Calculated properties

| formula | case | theory | remark | result |
|---|---|---|---|---|
| adlayer of CH3C on Al/Cu-terminated η2-CuAl(001) (axes b < c < a) | slab cell with a surface area of 1.23 nm² | RPBE//rev-vdW-DF2 | not checked against measurements; the surface itself rearranges | average formation energy per adsorbate with respect to CH4 and H2 gases, 4.9 adsorbates/nm² 2.80 eV; average formation energy per adsorbate with respect to CH4 and H2 gases, 5.7 adsorbates/nm² 2.95 eV; average formation energy per adsorbate with respect to CH4 and H2 gases, 8.1 adsorbates/nm² 3.27 eV; average formation energy per adsorbate with respect to CH4 and H2 gases, 8.9 adsorbates/nm² 3.49 eV |
| atomic F adlayer on the Al/Cu-terminated θ-CuAl2(101) surface | slab cell with a surface area of 1.41 nm² | optB88-vdW//rev-vdW-DF2 | not checked against measurements; lies above a mixture of thinner and denser layers in rev-vdW-DF2 | mean energy of formation per adsorbate from F2(g) at 4.3 per nm² -4.28 eV |
| adsorbed layer of C atoms on Rh(100) | slab cell with a surface area of 1.16 nm² | optB88-vdW//rev-vdW-DF2 | - | average formation energy per adsorbate with respect to CH4 and H2 gases, 0.9 adsorbates/nm² 0.75 eV; average formation energy per adsorbate with respect to CH4 and H2 gases, 3.4 adsorbates/nm² 0.82 eV; average formation energy per adsorbate with respect to CH4 and H2 gases, 5.2 adsorbates/nm² 0.95 eV; average formation energy per adsorbate with respect to CH4 and H2 gases, 6.9 adsorbates/nm² 1.03 eV; average formation energy per adsorbate with respect to CH4 and H2 gases, 8.6 adsorbates/nm² 1.20 eV; average formation energy per adsorbate with respect to CH4 and H2 gases, 10.3 adsorbates/nm² 1.30 eV |